Simulation summary

With transition-state theory on HSE06-D3(BJ)//r2SCAN+rVV10 with a CCSD(T) cluster correction, we obtain for the etch step (*O)2SiF2 + HF(g) + HF(g) → (*O)SiF3 + *OH + HF(g) (HF breaking the Si-O back bond, with a second HF as the proton's relay; once the site has reacted with 1 HF) on (101)-oriented SiO₂ in the alpha-cristobalite phase with 4.9 surface F atoms per nm² (supercell cross-section 1.63 nm²) (remark: r2SCAN+rVV10 missed its lab check on barriers) a log10(k/s⁻¹) for barrier crossing from the adsorbed state at 25 °C of -7.1, a log10(k/s⁻¹) for barrier crossing from the adsorbed state at 250 °C of 0.2 and a log10(k/s⁻¹) for barrier crossing from the adsorbed state at 600 °C of 3.9.